Calculated properties

Ca5MgAg6 (space group Immm)
functional: r2SCAN
unscreened plasma frequency: 4.67 eV
root-mean-square Fermi velocity: 5.85 ×10⁵ m/s
product of resistivity and mean free path: 15.1 ×10⁻¹⁶ Ω m²
min. plasma freq.: 4.17 eV
maximum Drude plasma frequency: 5.23 eV
resistivity–mean free path product along the best axis: 12.7 ×10⁻¹⁶ Ω m²

Sn3IrCa (space group I4mm)
functional: r2SCAN
interband part of Im ε(ω) at a photon energy of 0.5 eV: 52
interband part of Im ε(ω) at a photon energy of 0.75 eV: 29
interband part of Im ε(ω) at a photon energy of 1 eV: 30
interband part of Im ε(ω) at a photon energy of 1.25 eV: 54
interband part of Im ε(ω) at a photon energy of 1.5 eV: 25
interband part of Im ε(ω) at a photon energy of 2 eV: 18

Mn2Te3 (space group P63/mcm)
functional: r2SCAN
interband part of Im ε(ω) at a photon energy of 0.5 eV: 72
interband part of Im ε(ω) at a photon energy of 0.75 eV: 49
interband part of Im ε(ω) at a photon energy of 1 eV: 31
interband part of Im ε(ω) at a photon energy of 1.25 eV: 20
interband part of Im ε(ω) at a photon energy of 1.5 eV: 14
interband part of Im ε(ω) at a photon energy of 2 eV: 8.6

Hf6ON (space group P-31c)
functional: r2SCAN
remark: metallic, and in good metals electrons carry most of the heat
B/G: 1.89
speed of sound (longitudinal): 4.53 km s⁻¹
shear-wave speed c_s: 2.52 km s⁻¹
average speed of sound: 2.81 km s⁻¹
Debye temperature (Θ_D): 324 K
glass limit of κ_lat: 0.80 W/(m K)

Pd2SnGe (space group Pmc21)
functional: r2SCAN
EFG V_zz (Sn): -8.61 ×10²¹ V/m²
EFG asymmetry parameter η at the Sn site: 0.34
EFG V_zz (Ge): 8.39 ×10²¹ V/m²
EFG asymmetry parameter η at the Ge site: 0.82
Ge quadrupolar coupling constant C_Q (absolute value): 39.8 MHz
highest ν_NQR(Ge): 6.25 MHz

PuPbBr6 (space group C2/m)
functional: r²SCAN+rVV10
mean Bader atomic volume of lead: 25.1 Å³
mean Bader atomic volume of plutonium: 19.2 Å³
mean Bader atomic volume of bromine: 39.2 Å³

SnNpBr6 (space group P-31c)
functional: r²SCAN+U
per-atom electron population of the occupied Np(6d) states: 2.2
per-atom electron population of the occupied Np(5f) states: 3.8
band center ε_5f − E_VBM of occupied Np states: -1.86 eV
per-atom electron population of the occupied Sn(5s) states: 1.9
band center ε_5s − E_VBM of occupied Sn states: -5.14 eV
per-atom electron population of the occupied Sn(5p) states: 1.4

In2Pt2Ca (space group P2_1/m)
functional: r2SCAN
computed VBM–CBM gap: 0.0 eV

PbCuYb (space group P6_3/mmc)
functional: r2SCAN
unscreened plasma frequency: 3.93 eV
root-mean-square Fermi velocity: 4.25 ×10⁵ m/s
product of resistivity and mean free path: 13.9 ×10⁻¹⁶ Ω m²
min. plasma freq.: 3.20 eV
maximum Drude plasma frequency: 5.10 eV
resistivity–mean free path product along the best axis: 8.75 ×10⁻¹⁶ Ω m²

SnEuBa (space group Pnma), 119Sn Mössbauer resonance
functional: r2SCAN
chemical isomer shift of tin relative to SnO2 or CaSnO3: 1.85 mm/s
ΔE_Q(Sn): 0.16 mm/s
EFG V_zz (Sn): -1.76 ×10²¹ V/m²
EFG asymmetry parameter η at the Sn site: 0.88

C13H10N2O3 (space group P-1)
functional: HSE06
computed min. direct gap: 2.86 eV
computed band-gap energy (incl. SOC): 2.76 eV

C4H4N6S2 (space group C2/c)
functional: r²SCAN+rVV10
mean Bader atomic volume of carbon: 7.4 Å³
mean Bader atomic volume of hydrogen: 4.1 Å³
mean Bader atomic volume of nitrogen: 14.2 Å³
mean Bader atomic volume of sulfur: 24.4 Å³